PBEsol gives a Zn-for-Pt substitution (ZnPt) in fluorite-type Al2Pt in Fm-3m, cubic (with 12.5% zinc) a density of states within about 0.4 eV of the Fermi energy of 0.370 states/eV per atom.

PBEsol predicts that a Ba-for-La substitution (BaLa) (6-fold site) in tetragonal RuLa3Te2 in I4/mmm, tetragonal (1 in every 15 substituted) has a density of states within about 0.4 eV of the Fermi energy of 0.580 states/eV per atom.

r²SCAN+D3(BJ)-ATM gives ZrTaSeTe3 in P3m1 a density of states within about 0.4 eV of the Fermi energy of 0.406 states/eV per atom.

r2SCAN gives a Li-for-Ir substitution (LiIr) in CsCl-type AlIr (1 in every 16 substituted) a density of states within about 0.4 eV of the Fermi energy of 0.165 states/eV per atom.

HSE06+D3(BJ) predicts that orthorhombic VMo2ZrS8 in Pmm2, orthorhombic has a density of states within about 0.4 eV of the Fermi energy of 0.308 states/eV per atom.

r2SCAN gives monoclinic Ga2Ni4La2Ca in C2/m, monoclinic a density of states within about 0.4 eV of the Fermi energy of 0.611 states/eV per atom.

r²SCAN+SOC predicts that trigonal TaTiSi in P31m, trigonal has a density of states within about 0.4 eV of the Fermi energy of 0.750 states/eV per atom.

PBEsol predicts that a neutral Mn vacancy in MnPt7 in I4/mmm (32-atom cell) has a density of states within about 0.4 eV of the Fermi energy of 1.109 states/eV per atom, a spin polarisation of the electronic states near the Fermi level of 1.90 % and a maximum local spin moment of 3.992 μB.

HSE06 predicts that Ag substituting for Au in TiAu2Al in Fm-3m (1 in 16) has a density of states within about 0.4 eV of the Fermi energy of 0.347 states/eV per atom.

HSE03 gives triclinic Mo13W2 in P-1, triclinic a density of states within about 0.4 eV of the Fermi energy of 0.485 states/eV per atom.

r²SCAN-L gives rhombohedral Pd6Ca8Sr in R-3, rhombohedral a density of states within about 0.4 eV of the Fermi energy of 0.461 states/eV per atom.

MS-B86bl predicts that trigonal Al6TiTa23C18 in P31m, trigonal has a density of states within about 0.4 eV of the Fermi energy of 0.291 states/eV per atom.

TM predicts that cubic FeVTa2 in Pm-3m, cubic has a density of states within about 0.4 eV of the Fermi energy of 0.781 states/eV per atom.

PBEsol predicts that an Ag-for-Cu substitution (Ag_Cu) in monoclinic CuV5 in C2/m, monoclinic (1 in every 4 substituted) has a density of states within about 0.4 eV of the Fermi energy of 1.148 states/eV per atom.

optB88-vdW gives CaIn5O8 in F-43m (remark: doubtful: the k-mesh, or the interpolation on it, may be too coarse) a density of states within about 0.4 eV of the Fermi energy of 0.103 states/eV per atom.

vdW-DF2 predicts that tetragonal Rh2Ti2La in I4/mmm, tetragonal has a density of states within about 0.4 eV of the Fermi energy of 0.933 states/eV per atom.

LDA gives Sn substituting for Ga in ScTaGa in P4/nmm (1 in 8) a density of states within about 0.4 eV of the Fermi energy of 0.715 states/eV per atom.

HSE06 predicts that a W-for-Nb substitution (WNb) in tetragonal Rh2Ru4NbTa in P4/mmm, tetragonal (1 in every 4 substituted) has a density of states within about 0.4 eV of the Fermi energy of 0.707 states/eV per atom.

PBEsol gives Nb substituting for Ta in Ti2TaSi6 in C222 (1 in 4) a density of states within about 0.4 eV of the Fermi energy of 0.321 states/eV per atom.

r2SCAN predicts that monoclinic Nb22TiTa in C2/m, monoclinic has a density of states within about 0.4 eV of the Fermi energy of 1.379 states/eV per atom and an excess enthalpy over a mechanical mixture of Cmmm TiNb11 and Cmmm TaNb11 of -0.578 meV atom⁻¹.

PBEsol predicts that rhombohedral Ag3Pt2 in R-3m, rhombohedral has a density of states within about 0.4 eV of the Fermi energy of 0.394 states/eV per atom.

PBEsol gives a Cd-for-Au substitution (CdAu) in rhombohedral AuNb2C in R-3m, rhombohedral (1 in every 7 substituted) a density of states within about 0.4 eV of the Fermi energy of 0.518 states/eV per atom.

r2SCAN predicts that a Hf-for-Y substitution (HfY) in tetragonal BiY2O2 in I4/mmm, tetragonal (1 in every 10 substituted) has a density of states within about 0.4 eV of the Fermi energy of 0.122 states/eV per atom.

r2SCAN predicts that Mg2Rh2Al in P4/mbm has a density of states within about 0.4 eV of the Fermi energy of 0.248 states/eV per atom.

SG4 predicts that neutral H in an interstitial position (H_i) in tetragonal W2VB2 in P4/mbm, tetragonal (30 atoms per supercell) has a density of states within about 0.4 eV of the Fermi energy of 0.464 states/eV per atom.

HSE06 predicts that a neutral N interstitial in Ba2Pd3In in R-3m (24-atom cell) has a density of states within about 0.4 eV of the Fermi energy of 0.374 states/eV per atom.

revTPSS predicts that As substituting for P in Hf4FeP in P4/mcc (1 in 4) has a density of states within about 0.4 eV of the Fermi energy of 0.901 states/eV per atom.

PBEsol predicts that an Al-for-Zn substitution (AlZn) in tetragonal ZnRuTi2 in P4/mmm, tetragonal (1 in every 8 substituted) has a density of states within about 0.4 eV of the Fermi energy of 0.574 states/eV per atom.

HSE03 gives a neutral Nb vacancy (VNb) (site 1 of 2) in trigonal WNb2Se2Te4 in P3m1, trigonal (36 atoms per supercell) a density of states within about 0.4 eV of the Fermi energy of 0.377 states/eV per atom.

PBEsol gives a S-for-C substitution (SC) (site 2 of 4) in monoclinic MoNbZr6C8 in C2/m, monoclinic (1 in every 24 substituted) (remark: doubtful: the cell's symmetry or starting geometry may have kept it from a lower structure) a density of states within about 0.4 eV of the Fermi energy of 0.257 states/eV per atom.

optB88-vdW predicts that Si substituting for Ge (9-fold site) in LaRh6Ge4 in P-6m2 (25% Si) has a density of states within about 0.4 eV of the Fermi energy of 0.395 states/eV per atom.

MN15-L gives tetragonal Fe2YGeP in I4mm, tetragonal a density of states within about 0.4 eV of the Fermi energy of 0.585 states/eV per atom.